DFT results

| Crystal | Symmetry | Functional | Result |
|---|---|---|---|
| potassium yttrium zirconium selenide K<sub>3</sub>Y<sub>3</sub>ZrSe<sub>8</sub> | R-3m | r²SCAN+rVV10 | m<sub>n</sub>* parallel to the (001) plane 0.63 m₀; electron effective mass m<sub>e</sub>* along the c direction 1.9 m₀ |
| cesium aluminum telluride CsAlTe<sub>3</sub> | P2<sub>1</sub>/c | r²SCAN+rVV10 | electron effective mass along [010] 1.6 m₀; effective electron mass at 19° to the a* axis 1.7 m₀; electron m* at 19° relative to the c axis 4.9 m₀ |
| BaPO3F | P21/c | r²SCAN | electron effective mass m<sub>e</sub>* at 2° to [101] 0.47 m₀; electron effective mass along [010] 0.50 m₀; electron effective mass m<sub>e</sub>* at 3° to [10−1] 0.51 m₀ |
| C<sub>10</sub>H<sub>22</sub>I<sub>2</sub>N<sub>10</sub>NiS<sub>2</sub> | P-1 | r²SCAN+rVV10 | electron m* at 9° relative to the a axis 40 m₀ |
| lithium thallium protactinium sulfide LiTlPaS<sub>3</sub> | Cmcm | r²SCAN | electron effective mass m<sub>e</sub>* along the a direction 5.3 m₀; electron effective mass along [010] 5.5 m₀; electron effective mass m<sub>e</sub>* along the c direction 7.7 m₀ |
| Ag2HgSnS4 | Pmn21 | r²SCAN+rVV10 | electron effective mass m<sub>e</sub>* along the a direction 0.094 m₀; electron effective mass m<sub>e</sub>* along the c direction 0.098 m₀; electron effective mass along [010] 0.11 m₀ |
| sodium molybdenum fluoride Na<sub>2</sub>MoF<sub>8</sub> | P1 | r²SCAN | electron m* at 10° relative to the a axis 6.4 m₀; conduction-band effective mass at 18° to the b direction 10 m₀ |
| Cu<sub>2</sub>MnGeS<sub>4</sub> | Pmn2<sub>1</sub> | r²SCAN | electron effective mass m<sub>e</sub>* along the a direction 0.56 m₀; electron effective mass m<sub>e</sub>* along the c direction 0.62 m₀; electron effective mass along [010] 1.7 m₀ |